| crystal | space group | case | functional | remark | result |
|---|---|---|---|---|---|
| initially bare Rh(111), after adsorbing 1.3 N per nm² | - | 0.75 nm² cell | rev-vdW-DF2//r2SCAN+rVV10 | its electronic state is in doubt; r2SCAN+rVV10 missed its lab check on level shifts; r2SCAN+rVV10's magnetism here may be an artefact | work function Φ 5.54 eV; work function change relative to the unmodified surface 0.10 eV |
| N/θ-CuAl2(101) (Al/Cu-terminated), atomic adlayer | - | in-plane cell area 1.41 nm² | rev-vdW-DF2 | the surface itself rearranges; lies above a mixture of thinner and denser layers in rev-vdW-DF2 | work function for an areal density of 8.5 adsorbates per nm² 4.54 eV; average QTAIM (Bader) charge per adsorbate at 8.5 nm⁻² -2.16 e |
| cubic osmium silicide OsSi | Pm-3m, No. 221 | isolated 0.76 nm thick (111) slab, 9-layer slab, Si-terminated on both sides | RPBE on rescaled r2SCAN geometries | this method missed its lab check on elements' work functions | work function Φ 5.03 eV |
| clean Mo(100) surface after uptake of 10.1 H atoms/nm² | - | surface area of 0.79 nm² per cell | rev-vdW-DF2//r2SCAN+rVV10 | r2SCAN+rVV10 missed its lab check on level shifts; r2SCAN+rVV10's magnetism here may be an artefact | work function Φ 5.02 eV; work function change relative to the unmodified surface 0.66 eV |
| orthorhombic intermetallic Cu3Al | Pmmn, No. 59 | isolated 0.42 nm thick (100) slab, 2 atomic layers, a and b labelled so that a is the shorter | PBEsol on rescaled r2SCAN geometries | this method missed its lab check on elements' work functions | work function Φ 4.75 eV |
| clean Ru(0001) surface after uptake of 1.3 I atoms/nm² | - | surface area of 0.76 nm² per cell | RPBE//r2SCAN+rVV10 | r2SCAN+rVV10 missed its lab check on level shifts | work function Φ 4.44 eV; work function change relative to the unmodified surface -0.36 eV |
| initially bare ZrN(100), after adsorbing 2.4 Br per nm² | - | 0.84 nm² cell | RPBE//r2SCAN+rVV10 | - | work function Φ 4.51 eV; work function change relative to the unmodified surface 2.39 eV |
| clean Ag(111) surface after uptake of 3.5 Br atoms/nm² | - | surface area of 0.86 nm² per cell | RPBE//r2SCAN+rVV10 | r2SCAN+rVV10 missed its lab check on level shifts | work function Φ 5.09 eV; work function change relative to the unmodified surface 0.83 eV |
| Nb3Al | Pm-3n | free-standing 1.24 nm thick (100) film, 9 atomic layers, both faces Al/Nb-terminated | r²SCAN | this method missed its lab check on elements' work functions; magnetic here, unlike the bulk, perhaps spuriously | work function Φ 4.20 eV |
| TiSi2 | Fddd | free-standing 1.24 nm thick (010) film, with a the shortest axis and c the longest, 18 atomic layers, both faces Si-terminated and cut 0.72 Å above the next Ti layer, with 4.9 O atoms/nm² adsorbed in an ordered layer on the top face | r²SCAN | this method missed its lab check on elements' work functions | WF (avg. of top and bottom faces) 4.99 eV |
| Au | Fm-3m | free-standing 0.71 nm thick (111) film, 3 atomic layers, with 6.8 N atoms/nm² adsorbed in an ordered layer on the top face | PBEsol on rescaled r2SCAN geometries | this method missed its lab check on elements' work functions | WF (avg. of top and bottom faces) 5.65 eV |
| TaSi2 | P6222 | free-standing 0.59 nm diameter [2-1-10] nanowire, 9 atoms per repeat, as Ta3Si6 | PBEsol on rescaled r2SCAN geometries | this method missed its lab check on elements' work functions; partly reconstructed from the ideal cut | work function Φ 4.40 eV |